amorphous Ga-Zn oxide (Ga:Zn = 1:1), Zn atom (neighbours O at 1.94, 1.97 and 2.03 Å; H at 1.72 Å; nearest metal Ga at 2.76 Å; 1.72 Å from the defect) at an O vacancy holding one H (charge +1; as H on metal; the missing O was bonded to 1 Ga and 3 Zn; nearest metals Zn at 1.9 Å, Zn at 1.9 Å, Ga at 2.0 Å, Zn at 2.4 Å and Zn at 3.7 Å)
functional: HSE06 ΔSCF on r²SCAN geometries
remark: not checked against measurements; a learned potential made the glass; without the cell's charged background, about 0.2 eV higher per unit of positive charge
core-level Zn 2p binding-energy shift (relative to its element's mean in the defect-free film): 0.68 eV

indium zinc oxide (amorphous, 5 In per 1 Zn), Zn atom (neighbours O at 1.95, 2.05, 2.05 and 2.19 Å; H at 1.89 Å; nearest metal In at 3.06 Å; 1.89 Å from the defect) at an O vacancy holding one H (charge +1; as H on metal; the missing O was bonded to 3 In and 1 Zn; nearest metals In at 1.8 Å, In at 2.0 Å, Zn at 2.2 Å, In at 2.4 Å and In at 3.4 Å)
functional: LAK ΔSCF on r²SCAN geometries
remark: not checked against measurements; a learned potential made the glass; includes a lasting rearrangement of the glass; without the cell's charged background, about 0.2 eV higher per unit of positive charge
core-level Zn 2p binding-energy shift (relative to its element's mean in the defect-free film): 0.53 eV

amorphous In-Ga-Zn oxide (In:Ga:Zn = 1:1:4), Zn atom (neighbours O at 1.85, 1.86 and 2.01 Å; nearest metal Zn at 2.86 Å; 2.15 Å from the defect) at an O vacancy (charge +2; the missing O was bonded to 1 In and 3 Zn; nearest metals Zn at 1.8 Å, Zn at 2.0 Å, Zn at 2.2 Å, In at 2.4 Å and Ga at 3.5 Å)
functional: LAK ΔSCF on r²SCAN geometries
remark: not checked against measurements; a learned potential made the glass; without the cell's charged background, about 0.2 eV higher per unit of positive charge
core-level Zn 2p binding-energy shift (relative to its element's mean in the defect-free film): 0.65 eV

gallium zinc oxide (amorphous, 1 Ga per 2 Zn), Zn atom (with a share of the trapped electrons; neighbours O at 2.01, 2.02, 2.10 and 2.45 Å; nearest metal Zn at 2.61 Å; 1.61 Å from the defect) at an O vacancy (charge 0; the missing O was bonded to 4 Zn; nearest metals Zn at 1.5 Å, Zn at 1.6 Å, Zn at 1.9 Å, Zn at 2.2 Å and Zn at 3.1 Å)
functional: HSE06 ΔSCF on r²SCAN geometries
remark: not checked against measurements; a learned potential made the glass
core-level Zn 2p binding-energy shift (relative to its element's mean in the defect-free film): 0.25 eV

amorphous In-Zn oxide (In:Zn = 1:2), Zn atom (with a share of the trapped electrons; neighbours O at 1.94, 1.95 and 2.00 Å; nearest metal In at 2.61 Å; 3.31 Å from the defect) at interstitial H (charge -1; as a hydroxyl; nearest metals In at 2.5 Å, In at 2.6 Å, In at 2.8 Å, In at 2.9 Å and In at 3.3 Å)
functional: HSE06 ΔSCF on r²SCAN geometries
remark: not checked against measurements; a learned potential made the glass; metals trap two of the electrons, and in HSE06 such forms are almost never as stable as charge +1; includes a lasting rearrangement of the glass; without the cell's charged background, about 0.2 eV higher per unit of positive charge
core-level Zn 2p binding-energy shift (relative to its element's mean in the defect-free film): -0.02 eV

amorphous In-Ga-Zn oxide (In:Ga:Zn = 2:1:1), Zn atom (neighbours O at 1.98, 2.01, 2.08 and 2.12 Å; H at 1.68 Å; nearest metal Zn at 2.74 Å; 1.68 Å from the defect) at an O vacancy holding one H (charge -1; as H on metal; the missing O was bonded to 1 In, 1 Ga and 1 Zn; nearest metals Ga at 1.5 Å, In at 1.9 Å, Zn at 2.4 Å, Ga at 3.4 Å and Ga at 3.6 Å)
functional: r²SCAN ΔSCF
remark: not checked against measurements; a learned potential made the glass; it may ionize in a larger cell; metals trap two of the electrons, and in HSE06 such forms are almost never as stable as charge +1; without the cell's charged background, about 0.2 eV higher per unit of positive charge
core-level Zn 2p binding-energy shift (relative to its element's mean in the defect-free film): -0.30 eV

amorphous oxide with a metal composition of In:Ga:Zn = 1:2:1, metal atom (of those within 4 Å) whose 1s level changes most at interstitial H (charge +1)
functional: r²SCAN ΔSCF
remark: not checked against measurements; a learned potential made the glass; without the cell's charged background, about 0.2 eV higher per unit of positive charge; some sites include a lasting rearrangement of the glass
core-level Zn 2p binding-energy shift (relative to its element's mean in the defect-free film, highest of 13 sites where that is Zn): 0.94 eV

a-HfO2/a-InGaZn4O7 stack, Zn atom (bonded to 4 O at 1.95 to 2.12 Å; 2.0 Å from the defect's centre; 1.5 Å into the amorphous InGaZn4O7 from the interface) at an O vacancy (charge 0; 0.6 Å into the amorphous InGaZn4O7 from the interface) in a stack
functional: r²SCAN ΔSCF on HSE06 geometries
remark: atoms' shifts narrowly missed their lab check; one small model of the interface
core-level Zn 2p binding-energy shift (relative to the mean line inside the amorphous InGaZn4O7 without the defect): -0.48 eV

amorphous oxide with a metal composition of In:Ga:Zn = 1:3:6, Zn atom (neighbours O at 1.93, 1.98 and 2.00 Å; H at 1.62 Å; nearest metal Zn at 2.72 Å; 1.62 Å from the defect) at an O vacancy holding one H (charge -1; as H on metal; the missing O was bonded to 1 Ga and 3 Zn; nearest metals Zn at 1.9 Å, Zn at 2.0 Å, Ga at 2.1 Å, Zn at 2.7 Å and Ga at 2.8 Å)
functional: LAK ΔSCF on r²SCAN geometries
remark: not checked against measurements; a learned potential made the glass; metals trap two of the electrons, and in HSE06 such forms are almost never as stable as charge +1; without the cell's charged background, about 0.2 eV higher per unit of positive charge
core-level Zn 2p binding-energy shift (relative to its element's mean in the defect-free film): 0.07 eV

amorphous oxide with a metal composition of In:Ga:Zn = 2:1:2, Zn atom (with a share of the trapped electrons; neighbours O at 1.97, 2.03 and 2.11 Å; nearest metal In at 2.71 Å; 2.46 Å from the defect) at an O vacancy holding one H (charge -1; as H on metal; the missing O was bonded to 1 Ga and 3 Zn; nearest metals Zn at 1.7 Å, Ga at 2.1 Å, Zn at 2.5 Å, Zn at 2.8 Å and In at 2.8 Å)
functional: HSE06 ΔSCF on r²SCAN geometries
remark: not checked against measurements; a learned potential made the glass; it may ionize in a larger cell; metals trap two of the electrons, and in HSE06 such forms are almost never as stable as charge +1; without the cell's charged background, about 0.2 eV higher per unit of positive charge
core-level Zn 2p binding-energy shift (relative to its element's mean in the defect-free film): 0.18 eV

gallium zinc oxide (amorphous, 1 Ga per 5 Zn), Zn atom (with a share of the trapped electrons; neighbours O at 1.96, 1.97 and 2.04 Å; nearest metal Zn at 2.51 Å; 1.63 Å from the defect) at an O vacancy (charge 0; the missing O was bonded to 1 Ga and 3 Zn; nearest metals Zn at 1.5 Å, Zn at 1.6 Å, Zn at 1.6 Å, Ga at 2.6 Å and Zn at 3.2 Å)
functional: r²SCAN ΔSCF
remark: not checked against measurements; a learned potential made the glass
core-level Zn 2p binding-energy shift (relative to its element's mean in the defect-free film): -0.32 eV

indium zinc oxide (amorphous, 1 In per 5 Zn), Zn atom (with a share of the trapped electrons; neighbours O at 1.86, 1.92 and 1.93 Å; nearest metal Zn at 2.81 Å; 3.41 Å from the defect) at an O vacancy (charge 0; the missing O was bonded to 4 Zn; nearest metals Zn at 1.6 Å, Zn at 1.7 Å, Zn at 1.8 Å, Zn at 2.0 Å and Zn at 3.4 Å)
functional: r²SCAN ΔSCF
remark: not checked against measurements; a learned potential made the glass
core-level Zn 2p binding-energy shift (relative to its element's mean in the defect-free film): 0.54 eV